formula & space group & method & result \\
\hline
Ni7O8 & Fm-3m & r2SCANh & band gap by r2SCANh 2.04 eV \\
monoclinic Mg$_2$FeO$_4$ (magnesium iron oxide) & #15 & r2SCANh & band gap by r2SCANh 2.02 eV; excess of the least direct gap over the band gap by r2SCANh 0.11 eV \\